Task: estimate the PET-OMat-S (machine-learned potential) result for a cubic TiMnIrGe(110) slab (F-43m) (film 8.4 angstroms in thickness).
Answer: surface energy γ 1.80 J m⁻²

Task: estimate the optPBE-vdW result for the (100) surface of CaAu2GaAl (P4/nmm) (4.3 Å film) (remark: doubtful: it includes the strain energy of another functional's geometry).
Answer: surface energy γ 0.88 J m⁻²

Task: estimate the HSE result for a tetragonal Sc5Rh4Sn(110) slab (P4/mmm) (film 8.9 angstroms in thickness) (remark: doubtful: it includes the strain energy of another functional's geometry).
Answer: surface energy γ 1.59 J m⁻²

Q: What does r²SCAN give for a tetragonal V5Cr3(110) slab (P4/mmm) (film 6.1 angstroms in thickness)?
A: The surface energy γ is 3.06 J m⁻².